First-principles data

According to PBE, Mg6P3As in R-3m, no. 166 (remark: doubtful: it includes the strain energy of another functional's geometry) has a heat of formation of -0.44 eV/atom. At the PBEsol level, Zr substituting for Nb (Zr_Nb) (site 1 of 5) in Ta3Nb5N8 in Pm, no. 6 (substitution level 1/10) shows a substitution energy of -1.07 eV.